First-principles data

| compound | symmetry | functional | result |
|---|---|---|---|
| CrAcO4 | P21/c | r²SCAN+U | bulk modulus K 99 GPa |
| VMn3 | Immm | DFT (r2SCAN) | enthalpy of formation -0.10 eV per atom |